Formula  Space group  Theory  Result
AgLaO3  R-3c, rhombohedral  DFT-r2SCAN  unscreened Drude ħω_p 2.20 eV; minimum unscreened ħω_p over polarizations 1.93 eV; lowest plasmon frequency 10.53 eV; Q_LSP (−ε′/ε″) at 633 nm 0.25; percentage of solar radiation absorbed by an opaque slab 54 %; light transmittance τ_v of a 10 nm layer 64 %
Y4AsP2S  P2/m, monoclinic  DFT-r2SCAN  unscreened Drude ħω_p 3.96 eV; lowest plasmon frequency 1.24 eV; width Δ(ħω) of the transparency band above the plasmon 0.28 eV; percentage of solar radiation absorbed by an opaque slab 62 %; light transmittance τ_v of a 10 nm layer 54 %; width of the hyperbolic region 0.00 eV
Au4AgSr2Si3  P-4m2, tetragonal  DFT-r2SCAN  unscreened Drude ħω_p 4.72 eV; minimum unscreened ħω_p over polarizations 4.12 eV; lowest plasmon frequency 12.73 eV; Q_LSP (−ε′/ε″) at 633 nm 0.22; percentage of solar radiation absorbed by an opaque slab 40 %; light transmittance τ_v of a 10 nm layer 28 %
Rh4MgSi6  I-42m, tetragonal  DFT-r2SCAN  unscreened Drude ħω_p 3.16 eV; minimum unscreened ħω_p over polarizations 1.81 eV; lowest plasmon frequency 20.46 eV; percentage of solar radiation absorbed by an opaque slab 56 %; light transmittance τ_v of a 10 nm layer 34 %; width of the hyperbolic region 0.00 eV
MnRhCuGa  F-43m  DFT-r2SCAN  unscreened Drude ħω_p 4.50 eV; lowest plasmon frequency 14.59 eV; percentage of solar radiation absorbed by an opaque slab 40 %; light transmittance τ_v of a 10 nm layer 24 %; mean imaginary dielectric constant ε₂ due to interband transitions at wavelengths of 800 to 2500 nm 37
La2YS3  I4/mmm  DFT-r2SCAN  unscreened Drude ħω_p 5.22 eV; minimum unscreened ħω_p over polarizations 4.91 eV; lowest plasmon frequency 12.13 eV; Q_LSP (−ε′/ε″) at 633 nm 1.9; percentage of solar radiation absorbed by an opaque slab 34 %; light transmittance τ_v of a 10 nm layer 77 %
Rh4NbLa2As3  P-4m2, tetragonal  DFT-r2SCAN  unscreened Drude ħω_p 1.70 eV; minimum unscreened ħω_p over polarizations 1.55 eV; lowest plasmon frequency 14.98 eV; percentage of solar radiation absorbed by an opaque slab 51 %; light transmittance τ_v of a 10 nm layer 24 %; width of the hyperbolic region 0.00 eV
Ru5Ta4Zr  P4/mmm, tetragonal  DFT-r2SCAN  unscreened Drude ħω_p 4.45 eV; minimum unscreened ħω_p over polarizations 3.36 eV; lowest plasmon frequency 15.65 eV; percentage of solar radiation absorbed by an opaque slab 42 %; light transmittance τ_v of a 10 nm layer 18 %; width of the hyperbolic region 0.00 eV